transition-state theory on optB88-vdW//r2SCAN+rVV10 predicts that the reaction [S]* + Hf(NMe2)4 → NMe2* + [S]Hf(NMe2)3 (Hf(NMe2)4 = tetrakis(dimethylamido)hafnium) at a full inhibitor layer of butanethiol (bound by BuSH → C4H9* + S* + ½ H2; 2.7 per nm²), less one molecule per cell, on clean W(110) surface (1.48 nm² slab cell, gas phase at 10 Pa) (remark: not checked against measurements; no saddle was found; the products lie above the transition state; with estimated vibrations) has a log10 of the site-normalized net reaction rate in s⁻¹ at 150 °C, with competing channels neglected of -31.8, a log10 of the site-normalized net reaction rate in s⁻¹ at 250 °C, with competing channels neglected of -25.2 and a log10 of the site-normalized net reaction rate in s⁻¹ at 350 °C, with competing channels neglected of -20.8.